compound  space group  case  method  remark  result
gas-phase dissociative electron attachment e⁻ + SiMe(OMe)2 → Si(OMe)2 + CH3⁻  -  -  ωB97M-V//ωB97X-D3(BJ)  not checked against measurements  thermochemical threshold at 0 K 1.50 eV
Rh (fcc) sigma-3 (111)[1-10] symmetric tilt grain boundary containing N  -  areal solute density 1/0.75 nm⁻²  r2SCAN meta-GGA  not checked against measurements; the host has moments that may be an artifact  ΔEFS, interstitial solute from bulk Rh to the cleaved surface, solute not relocated after cleavage (negative if bound) -0.47 eV
B in place of one Mo atom 1.7 Å below the Si-terminated hexagonal MoSi2(10-11) surface  -  B relaxes off the site  r2SCAN+rVV10 on rescaled rev-vdW-DF2 geometries  the same calculation in rev-vdW-DF2 missed its lab check on pure metals; reference state: metastable, as the impurity lies lower away from the site  E_seg (vs. equivalent site 4.6 Å deep, negative when this site is preferred) -2.24 eV
polar orthorhombic hafnium(IV) oxide  Pca21  point defect Sn_Hf  r2SCAN with HSE06 band edges  such peaks were too low in GaN  emission peak energy for radiative hole capture in charge state -2 3.04 eV
ZnO (P63mc) with Si on 6.25% of the Zn sites (2.6×10²¹ cm⁻³)  -  periodic array of neutral dopants, at the undoped r2SCAN lattice, no spin-orbit coupling  TASK on r2SCAN geometries  not checked against measurements  band velocity at EF normalised to the undoped value after correction for band folding by the dopant array 0.96; Fermi-surface spectral weight of the unfolded band 71 %; contribution of silicon orbitals to the band on the Fermi surface (FS) 2.0 %; percentage contribution of the replaced atom to the undoped band at the Fermi level 2.6 %
OH-terminated a-WO3 (4.1 OH/nm²) as a model for tungsten native oxide  -  reaction [C5H13O2Si]* + Ru(tmm)(CO)3 → [C5H13O2Si]Ru(tmm)(CO)2* + CO (Ru(tmm)(CO)3 = tricarbonyl(trimethylenemethane)ruthenium) at a full inhibitor layer of trimethoxy(propyl)silane (bound by Si(nPr)(OMe)3 + H* → SiC5H13O2* + CH4O; 2.0 per nm²), less one molecule per cell,, 1.46 nm² surface unit cell  r2SCAN+rVV10  an unconfirmed saddle; one patch of a glass that a learned potential made  r‡(Ru–O) for the reacting atoms 2.67 Å; r‡(Ru–C) for the reacting atoms 2.75 Å
P42/nmc-phase HfO2 whose cation sites are 9.38% Zn and whose O sites are 4.69% vacant, the vacancies compensating the dopant  -  zero stress, one Hf29Zn3O61 special quasirandom structure (SQS)  r2SCAN+rVV10  not checked against measurements; the tetragonal cell is distorted, and is tetragonal only on average  smallest pseudocubic lattice constant 5.063 Å; intermediate pseudocubic lattice parameter 5.074 Å; max(apc, bpc, cpc) 5.096 Å
the reaction ScCpCl* → Sc(Cp)* + Cl* on Sc/Si-terminated ScSi(010) (axes c < a < b)  -  -  r2SCAN+rVV10//rev-vdW-DF2  the same calculation in rev-vdW-DF2 missed its lab check; the program warned about an electronic state  activation barrier relative to the adsorbed reactant 0.85 eV
Pca2_1 HfO2(001) ferroelectric capacitor with RuAl(110) top and bottom electrodes in short circuit  -  8 cation layers thick, CsCl-type RuAl strained to match the film, abrupt interfaces, single domain, polarization referenced to cubic fluorite  RPBE on r2SCAN+rVV10 geometries  the same calculation in HSE06 missed its lab check  n-type SBH (polarization away from the interface) 1.73 eV; electron injection barrier at the electrode to which the polarization points 2.16 eV; p-type SBH (polarization away from the interface) 2.87 eV; Φp (P pointing toward the interface) 2.44 eV
surface reaction MoONCl3(ads) + H(ads) → MoONCl2(ads) + HCl(ads) on Mo/N-terminated β-Mo2N(001)  -  -  rev-vdW-DF2  this method missed its lab check; the saddle is mainly another motion than the bond's breaking  Ea relative to separately adsorbed reactants 2.20 eV
Si(100) (2×1) reconstructed surface with every dimer atom capped by one Cl  -  Ge2H6 adsorbed, 10 Pa gas pressure, 1.18 nm² cell  transition-state theory on r2SCAN+rVV10  not checked against measurements  log₁₀ of the equilibrium fractional surface coverage of the undissociated molecule at 250 °C, reactions excluded -9.8
reaction Ir(acac)(CO)2* → Ir(acac)(CO)* + CO* on Si-terminated IrSi(011) (axes b < a < c) precovered with 6.4 Cl per nm²  -  1.57 nm² cell, acac: acetylacetonate  harmonic transition-state theory on optB88-vdW//rev-vdW-DF2  the same calculation in rev-vdW-DF2 missed its lab check on clean surfaces' barriers; the surface itself rearranges; the layer rearranges into a higher form than its reference, and a lower one may exist; may be too fast, as any rise to the separated fragments isn't counted  log10 of the forward rate coefficient in s⁻¹ at 200 °C 10.2; log10 of the forward rate coefficient in s⁻¹ at 300 °C 10.7; log10 of the forward rate coefficient in s⁻¹ at 400 °C 11.0; common logarithm of the reaction probability per surface collision from the gas phase at 300 °C, layer blocking not included 0.0
gas-phase dissociation GaMe(nBu) → GaMe + nBu  -  -  PBE0-D3(BJ)//ωB97X-D3(BJ)  not checked against measurements  energy required to break the bond at T = 0 K 1.27 eV
a-InGaZnO (In:Ga:Zn = 2:2:1)  -  Ga atom (bonded to 4 O; 3.23 Å from the defect) at interstitial H (charge +1; as a hydroxyl; nearest metals Ga at 2.3 Å, Zn at 2.6 Å, Ga at 2.9 Å, In at 3.1 Å and Ga at 3.2 Å)  HSE06 on r2SCAN geometries  such values missed their lab check; a learned potential made the glass; includes a lasting rearrangement of the glass  ⁷¹Ga C_Q 23.4 MHz
CCH2CHCCCH2CHC on the (111) surface of iridium  -  -  RPBE//rev-vdW-DF2  the same calculation in rev-vdW-DF2 missed its lab check  ΔE_form (ref. CH4(g) and H2(g)) 9.83 eV
baddeleyite (zirconium(IV) oxide)  -  point defect N_O, at the 4e position, surrounded by 3 zirconium and 1 oxygen atoms averaging 2.21 Å away  DD-RSH-CAM  a further charge may be stable; the carriers may be the host's own; a charge may not be stable; this method missed its lab check  most positive stable charge state 5 e
O penetration TS at IrAl(110) (Al/Ir-terminated)  -  the most weakly bound atom of an adsorbed layer of 9.8 O atoms/nm² (5 per cell), with the others left on the surface, between its most stable site up to 2.15 Å deep and that 2.15 to 4.3 Å deep  rev-vdW-DF2  the saddle leads to a state with a displaced host atom  vertical position of O above the clean surface's outermost atoms -2.12 Å; distance from the oxygen atom to its nearest aluminum neighbor 1.78 Å; distance from the oxygen atom to its nearest iridium neighbor 1.96 Å; shortest distance from this oxygen atom to another oxygen atom of the layer 3.44 Å; Bader charge on O -1.31 e
wurtzite gallium mononitride  P63mc  point defect Cu_Ga, S = 3/2 center, net charge +1, symmetry ~C3v  HSE06 hybrid DFT  -  combined contribution of all copper atoms to the net spin magnetisation 0.85 electrons; combined contribution of all gallium atoms to the net spin magnetisation -0.01 electrons; combined contribution of all nitrogen atoms to the net spin magnetisation 2.16 electrons
GeO2-covered Ge(111)  -  Ge atom (bonded to 4 O at 1.72 to 1.74 Å; 3.6 Å into the amorphous GeO2 from the interface) in a stack  HSE06 hybrid DFT  one small model of the interface  ground-state Ge partial charge from intrinsic atomic orbitals 1.66 e
the gas-phase dissociation TiF4(PMe3)⁺ (in loosely held pieces) → TiF3(PMe3)⁺ + F  -  -  ωB97M-V//ωB97X-D3(BJ)  not checked against measurements  dissociation energy D_0 3.93 eV
gaseous Al2(C12H26N2O2)2(Me)2 (C12H26N2O2 has SMILES CN(C)CCN(CC(C)(C)[O-])CC(C)(C)[O-])  -  from the crystal with space group P21/c, 2 formula units per primitive cell  rev-vdW-DF2  -  total dipole moment μ_tot 0.00 D; mean Al-O bond length 1.848 Å; mean Al-C bond length 1.986 Å; mean Al-N bond length 2.293 Å
an isolated pair of neutral Hf and Pb atoms  -  lowest electronic state found, spin-unrestricted  scalar-relativistic r2SCAN  -  spin-squared expectation value ⟨S²⟩ at 0.45 Å 0.00; spin-squared expectation value ⟨S²⟩ at 0.5 Å 2.01; spin-squared expectation value ⟨S²⟩ at 0.6 Å 2.06; spin-squared expectation value ⟨S²⟩ at 0.7 Å 2.02; spin-squared expectation value ⟨S²⟩ at 0.8 Å 2.01; spin-squared expectation value ⟨S²⟩ at 0.9 Å 2.01
AlN(10-10)-supported Mo_5 cluster (bare support)  -  lowest-energy geometry found, no chemical reaction with the support  r2SCAN+rVV10  this method missed its lab check; a larger cell may hold a lower, longer shape  energy per atom to break the cluster up completely into isolated adatoms on the surface 1.73 eV; detachment energy of one atom to an isolated adatom 2.47 eV; formation energy per metal atom (reference: bulk metal) 2.07 eV; binding energy per atom relative to free atoms (positive = bound) 3.92 eV; dissociation energy into adsorbed 3-atom and 2-atom clusters 2.31 eV
O-deficient Ca-doped monoclinic ZrO2 (P21/c), 3.12% of cations replaced by Ca, 1.56% of O sites vacant to balance the dopant and 3.12% more vacant and uncompensated  -  zero stress, one Zr31CaO61 special quasirandom structure (SQS)  DFT-LDA  not checked against measurements; only r2SCAN+rVV10 found the lowest electronic state  smallest pseudocubic lattice constant 5.088 Å; intermediate pseudocubic lattice parameter 5.177 Å; max(apc, bpc, cpc) 5.237 Å
gas-phase formation of WOClF3 and AlCl2F from WOF4 and AlCl3 via ligand exchange  -  -  collision-limit rate theory on PBE0-D3(BJ)//ωB97X-D3(BJ)  not checked against measurements; no saddle was found, and the real rate may be far lower  upper limit to log₁₀ k at 100 °C (high-pressure limit, k in cm³ molecule⁻¹ s⁻¹) -9.7; upper limit to log₁₀ k at 200 °C (high-pressure limit, k in cm³ molecule⁻¹ s⁻¹) -9.6; upper limit to log₁₀ k at 300 °C (high-pressure limit, k in cm³ molecule⁻¹ s⁻¹) -9.6; upper limit to log₁₀ k at 400 °C (high-pressure limit, k in cm³ molecule⁻¹ s⁻¹) -9.6
(101) surface of α-cristobalite SiO2 with a single-silanol density of 4.9 nm⁻²  -  etch step (*O)3Si(CF3) + HF(g) → (*O)2SiF(CF3) + *OH (HF breaking the Si-O back bond), 1.63 nm² supercell  HSE06-D3(BJ)//r2SCAN+rVV10 with a CCSD(T) cluster correction  not checked against measurements  pre-reaction adsorption energy (negative = favorable) -0.47 eV; reaction energy ΔEr (product relative to isolated reactants) -0.25 eV
attack by H2O2, with retention of its O–O bond, that ruptures the Ti–O bond of a Ti(OH)2F-OTi(OH)3 cluster representing TiO2 in aqueous medium  -  microsolvated by 3 extra waters, 1 mol/L etchant, metal binds the entering ligand first  r2SCAN-D4/SMD//B3LYP-D4  this method missed its lab check; the change with temperature is unreliable; the metal has fewer neighbors than in many solids, so may react far more easily than its film; the metal may hold too few waters; ωB97M-V's barriers on metals are below measured ones; forms with a further bridge, which can be much lower, were left out  lg(k/s⁻¹) per bond from Eyring theory at 80 °C and c(etchant) = 1 mol/L 6.7
CH3CCH2* dissociation to CH2CCH2* + H* at the (0001) surface of cobalt  -  -  rev-vdW-DF2  not checked against measurements; the program warned about an electronic state  reaction energy with each species adsorbed separately 0.05 eV
InGaZnO4 in the amorphous phase  -  O atom (neighbours In at 2.13 Å (which has 5 O), Ga at 2.17 Å (5 O), In at 2.21 Å (5 O), In at 2.25 Å (6 O); 2.35 Å from the defect) at an O vacancy (charge +2; the missing O was bonded to 3 In and 1 Zn; nearest metals In at 2.2 Å, In at 2.4 Å, Zn at 2.5 Å, In at 2.5 Å and Zn at 3.1 Å), 1 eV broadening, energies calibrated against the measured ZnO peak  LAK with a full core hole on r2SCAN geometries  not checked against measurements; a learned potential made the glass  absolute height of the 1st of 2 peaks in the oxygen K-edge absorption spectrum 0.99 Mb; cross section at the 2nd of 2 maxima in the O K-edge NEXAFS 0.74 Mb
stack of monoclinic HfO2(010) between W(110) electrodes  -  int. 2  LAK  one small model of the interface; the same calculation in HSE06 failed its lab check on electron barriers  hole barrier height from the Fermi level to the oxide VBM 3.21 eV
H segregant at the Σ11 (113)[1-10] STGB in fcc Cu  -  areal solute density 1/0.85 nm⁻²  DFT (PBEsol)  the same calculation in r2SCAN missed its lab check  minimum segregation energy over all sites, relative to an interstitial site in bulk Cu (negative if bound) -0.10 eV
chlorine substituting for oxygen in amorphous indium gallium zinc oxide (In:Ga:Zn = 4:1:1)  -  where the host O had bonds of 1.96 Å to Zn and 2.09, 2.14 and 2.20 Å to In, Fermi level at the bottom of the conduction band, with respect to 1/2 Cl2 and 1/2 O2  HSE06 (relaxed in HSE06)  a learned potential made the glass; not checked against measurements; one site in one model; includes a lasting rearrangement of the glass  energy required to form the defect in charge state +1 1.65 eV